Formula	Space group	Case	Functional	Remark	⟨d(Al–O)⟩ (defect Al, 2 neighbors, 84-site cell, 1 k-point) [Å]
monoclinic GaInO₄Zn	P2/m	aluminum–oxygen defect pair (Al_Zn–Oᵢ), row-ordered Ga/Zn, charge state -1, C1 symmetry	PBEsol at r2SCAN's lattice	further local modes may be missing	1.777